Computed values

1. GaN (gallium mononitride), Ru_Ga defect: HSE06 (remark: a lower state may be missing) emission width at 300 K (hole capture at charge 0) 0.53 eV
2. beta-trisilicon tetranitride, Be_Si defect: DD-RSH-CAM emission width at 300 K (electron capture at charge -1) 0.75 eV
3. GaAl7N8 (Cm), Ta on Al's site, an ordered alloy, on the 4b site with 4 N neighbours at a mean 1.89 Å: HSE06 emission width at 300 K (hole capture at charge +1) 0.64 eV
4. alpha-aluminum(III) oxide (#167), K_Al defect: HSE06 emission width at 300 K (electron capture at charge -1) 0.90 eV
5. rutile TiO2 (P42/mnm), Pd on Ti's site: DD-RSH-CAM (remark: a charge may not be stable) emission width at 300 K (electron capture at charge 0) 0.75 eV
6. AlN (aluminium nitride), C_N defect: DD-RSH-CAM (remark: this method missed its lab check on levels) emission width at 300 K (electron capture at charge 0) 0.64 eV
7. h-BN (P63/mmc), interstitial C: DD-RSH-CAM (remark: a lower state may be missing; this method missed its lab check on levels) emission width at 300 K (electron capture at charge 0) 0.67 eV
8. triclinic ordered Hf0.5Zr0.5O2 (#2), N_O defect, an ordered alloy, on the 2i site with 1 Hf + 2 Zr + 1 O neighbours at a mean 2.20 Å: DD-RSH-CAM (remark: this method missed its lab check on levels) emission width at 300 K (electron capture at charge 0) 0.68 eV
9. 3C-SiC (F-43m), vanadium (V, which isn't a vacancy) on Si's site: HSE06 (remark: a lower state may be missing; this method missed its lab check on levels) emission width at 300 K (hole capture at charge 0) 0.43 eV
10. alpha-germanium(II) selenide (#62), Ru_Ge defect: DD-RSH-CAM (remark: a charge may not be stable) emission width at 300 K (hole capture at charge -1) 0.34 eV
11. GaP (gallium monophosphide), As_Ga defect: HSE06 emission width at 300 K (hole capture at charge 0) 0.28 eV
12. rhombohedral ZnInGaO4 (IGZO) (#160), Re_Ga defect: DD-RSH-CAM emission width at 300 K (electron capture at charge +3) 0.74 eV
13. monoclinic Al7BN8 (#8), Ru_B defect, an ordered alloy: DD-RSH-CAM emission width at 300 K (hole capture at charge -1) 0.61 eV
14. cubic strontium titanium trioxide, Y_Ti defect: DD-RSH-CAM (remark: a lower state may be missing; this method missed its lab check on levels) emission width at 300 K (electron capture at charge 0) 0.75 eV
15. zinc-blende Ge0.5Si0.5, Rh_Ge defect: DD-RSH-CAM (remark: not converged with the cell's size) emission width at 300 K (hole capture at charge -1) 0.30 eV
16. beta-Ga2O3 (C2/m), W on Ga's site, on the 4i site with 6 O neighbours at a mean 2.00 Å: DD-RSH-CAM emission width at 300 K (electron capture at charge +3) 0.77 eV
17. monoclinic hafnium(IV) oxide (#14), Ni_i defect: HSE06 (remark: a lower state may be missing; this method missed its lab check on levels) emission width at 300 K (electron capture at charge +2) 0.80 eV
18. ferroelectric LiNbO3 (R3c), interstitial Cr: DD-RSH-CAM (remark: a lower state may be missing; a charge may not be stable; the guest may have taken a host atom's site; this method missed its lab check on levels) emission width at 300 K (electron capture at charge +4) 0.76 eV
19. c-diindium trioxide, Ru_i defect: DD-RSH-CAM (remark: a lower state may be missing; this method missed its lab check on levels) emission width at 300 K (electron capture at charge +4) 0.62 eV
20. Dy2O3 (Ia-3), interstitial Al: HSE06 (remark: a lower state may be missing; this method missed its lab check on levels) emission width at 300 K (hole capture at charge +2) 0.62 eV
21. tetragonal perovskite lead(II) titanate, Nb_Ti defect: DD-RSH-CAM (remark: this method missed its lab check on levels) emission width at 300 K (hole capture at charge 0) 0.72 eV
22. alpha-AlF3 (R-3c), Fe on Al's site: HSE06 (remark: this method missed its lab check on levels) emission width at 300 K (hole capture at charge -1) 0.85 eV
23. ZrO2 (Pca21), Au on Zr's site: HSE06 emission width at 300 K (hole capture at charge -2) 0.71 eV
24. rhombohedral ordered PbZr0.5Ti0.5O3 (#160), H_i defect: DD-RSH-CAM (remark: a lower state may be missing; this method missed its lab check on levels) emission width at 300 K (hole capture at charge 0) 0.72 eV
25. hexagonal lanthanum sesquioxide (#164), Ag_i defect: DD-RSH-CAM (remark: a lower state may be missing; a charge may not be stable; this method missed its lab check on levels) emission width at 300 K (electron capture at charge +2) 0.69 eV
26. monoclinic ordered Sc0.125Al0.875N (#8), Y_Sc defect, an ordered alloy: DD-RSH-CAM emission width at 300 K (electron capture at charge +1) 0.62 eV
27. rhombohedral barium metatitanate (#160), Cu_Ti defect: DD-RSH-CAM (remark: this method missed its lab check on levels) emission width at 300 K (electron capture at charge -1) 0.79 eV
28. hawleyite (cadmium monosulfide), Sb_S defect: DD-RSH-CAM (remark: this method missed its lab check on levels) emission width at 300 K (electron capture at charge 0) 0.39 eV
29. B-diniobium pentoxide, B_i defect: HSE06 (remark: a lower state may be missing; this method missed its lab check on levels) emission width at 300 K (hole capture at charge +2) 0.67 eV
30. cuprite red copper oxide, Ga_Cu defect: HSE06 emission width at 300 K (electron capture at charge +1) 0.27 eV
31. 2H-tungsten(IV) sulfide (#194), Ge_S defect: HSE06 emission width at 300 K (hole capture at charge -2) 0.19 eV
32. Si2ON2 (Cmc21), Fe on Si's site: DD-RSH-CAM (remark: this method missed its lab check on levels) emission width at 300 K (hole capture at charge -2) 0.76 eV